Formula & Symmetry & System & Method & Remark & Result \\
\hline
Cu-Sn compound Cu3Sn & I4/mmm & - & DFT (r2SCAN) & - & near-Fermi-level density of states (DOS, window half-width ≈ 0.2 eV) 0.223 states/eV per atom \\
Zr-Au-Ag compound ZrAuAg2 & I-4m2 & - & DFT (r2SCAN) & - & near-Fermi-level density of states (DOS, window half-width ≈ 0.2 eV) 0.628 states/eV per atom; average electron speed at the Fermi level 4.359 10⁵ m/s; Drude plasma energy ħω_p averaged over directions 4.496 eV; intraband plasma energy for polarisation parallel to the basal plane 4.810 eV; intraband plasma energy for polarisation parallel to the c axis 3.791 eV; (ρλ)_avg over directions 12.29 10⁻¹⁶ Ω m² \\
Ti2Pt2NiCuAl2 & P-4m2 & -1% uniaxial strain along [001] & DFT (PBEsol) & - & near-Fermi-level density of states (DOS, window half-width ≈ 0.2 eV) 0.644 states/eV per atom; energy relative to the unstrained structure 0.138 meV/atom; σ (uniaxial, tension positive) -0.320 GPa \\
Au-Zn compound AuZn & P-6m2 & - & r2SCAN+rVV10 & - & near-Fermi-level density of states (DOS, window half-width ≈ 0.2 eV) 0.364 states/eV per atom \\
NbHfAl & Imma & - & DFT (PBEsol) & - & near-Fermi-level density of states (DOS, window half-width ≈ 0.2 eV) 0.917 states/eV per atom; shear modulus (VRH average) 61.46 GPa; Hill-averaged Young's modulus 159.4 GPa; Hill-averaged Poisson ratio 0.297; longitudinal sound speed in the polycrystalline material 4.880 km/s; vt (polycrystal) 2.622 km/s \\
Nb & Im-3m & - & HSE03+SOC & - & near-Fermi-level density of states (DOS, window half-width ≈ 0.2 eV) 1.341 states/eV per atom; average electron speed at the Fermi level 6.290 10⁵ m/s \\
Li-Ca-Ru-Ga compound LiCaRuGa3 & R3m & +1.5% (0001) biaxial strain, out-of-plane dimension fixed & r2SCAN+SOC & - & near-Fermi-level density of states (DOS, window half-width ≈ 0.2 eV) 0.596 states/eV per atom; energy relative to the unstrained structure 4.290 meV/atom; mean biaxial stress (tension positive) 2.513 GPa \\
Y-Co-Al compound YCoAl5 & P4/mmm & +3% strain applied along the [100] axis & DFT-LDA & - & near-Fermi-level density of states (DOS, window half-width ≈ 0.2 eV) 0.282 states/eV per atom \\
La-Y-Ti compound La2YTi & Pmmm & - & AM05 & - & near-Fermi-level density of states (DOS, window half-width ≈ 0.2 eV) 1.429 states/eV per atom; average electron speed at the Fermi level 2.911 10⁵ m/s \\
ordered Sn0.2Ge0.4Si0.4 & Imm2 & - & DFT (PBEsol) & - & near-Fermi-level density of states (DOS, window half-width ≈ 0.2 eV) 0.034 states/eV per atom; shear modulus (VRH average) 44.11 GPa; Hill-averaged Young's modulus 109.2 GPa; Hill-averaged Poisson ratio 0.238; theoretical Vickers hardness (Hv, empirical model) 6.661 GPa; longitudinal sound speed in the polycrystalline material 5.353 km/s \\
V-Mo compound V3Mo & Cmcm & - & DFT (r2SCAN) & - & near-Fermi-level density of states (DOS, window half-width ≈ 0.2 eV) 1.293 states/eV per atom \\
ordered AgGaS0.5Te1.5 & P3m1 & - & BEEF-vdW & - & near-Fermi-level density of states (DOS, window half-width ≈ 0.2 eV) 0.757 states/eV per atom \\
CSi3 & P-6m2 & - & r2SCAN+SOC & - & near-Fermi-level density of states (DOS, window half-width ≈ 0.2 eV) 0.132 states/eV per atom \\
TiIrCoAl & F-43m & - & PBEsol+SOC & - & near-Fermi-level density of states (DOS, window half-width ≈ 0.2 eV) 0.390 states/eV per atom; largest on-site spin moment 0.934 μ_B; maximum absolute m_orb over all atomic sites 0.013 μ_B \\
BaCu2Ga2 & I4/mmm & - & hybrid DFT (HSE06) & - & near-Fermi-level density of states (DOS, window half-width ≈ 0.2 eV) 0.398 states/eV per atom \\
Ti-Ir-Ni-Zn compound Ti3Ir2NiZn3 & P-62m & - & r2SCAN+rVV10 & doubtful: the average over energy may be far from the value at the Fermi level itself, and can even change the other way & near-Fermi-level density of states (DOS, window half-width ≈ 0.2 eV) 0.714 states/eV per atom \\